C14H14Br2N2OZn [P-1] / DD-RSH-CAM / theoretical smallest direct gap 4.420 eV
C4H8N10S8 [P-1] / r2SCAN+D4 / theoretical smallest direct gap 1.318 eV
GaHgInF₆ [P312, #149] / DFT (PBEsol) / theoretical smallest direct gap 1.508 eV
Cs2KYBr6 [Fm-3m] / B3PW91 / theoretical smallest direct gap 5.907 eV
C4H4N6S2 [C2/c] / HSE06+D3(BJ) / theoretical smallest direct gap 4.810 eV
Lu₃O₄Br [P4/mmm, #123] / HSE06 hybrid DFT / theoretical smallest direct gap 2.928 eV
Rn [P6₃/mmc, #194] / BEEF-vdW / theoretical smallest direct gap 4.981 eV
K2NiF4-type Ca₂GeO₄ [I4/mmm, #139], biaxially strained by +1.5% in the (100) plane / WC / theoretical smallest direct gap 3.553 eV
Zn₄CdMgSe₆ [P3m1, #156], -2.25% strain along [1-100], no Poisson relaxation / HSE06 hybrid DFT / theoretical smallest direct gap 1.972 eV / reciprocal of the direction-averaged inverse hole effective mass 0.466 m₀ / strain energy Es 4.097 meV atom⁻¹ / stress along the uniaxial loading direction (positive for tension) -2.098 GPa
Al₂GaInBSb₅ [Cm, #8] / mBJ / theoretical smallest direct gap 0.512 eV
AlGa₂PAs₂ [P3m1, #156] / HSE06 hybrid DFT / theoretical smallest direct gap 1.953 eV
K2In2S3Te [C2] / M06 / theoretical smallest direct gap 3.241 eV
CH4 [I-43m], at 1.5 GPa / HSE06+D3 / theoretical smallest direct gap 9.795 eV
C40 CrSi₂, uniaxial [0001] strain of +0.5% / GW (G0W0 from PBE) / theoretical smallest direct gap 0.717 eV; vs lab value: unstrained CrSi2 (P6222): smallest direct gap = 0.67 eV (optical absorption)
C₆H₂Br₂N₂O [P2₁2₁2₁, #19], external pressure of 1 GPa / DD-r2SCANH / theoretical smallest direct gap 4.045 eV
SiBi₄Se₇ [P-3m1, #164], biaxially strained by -4.5% in the (0001) plane / SCAN0 / theoretical smallest direct gap 1.583 eV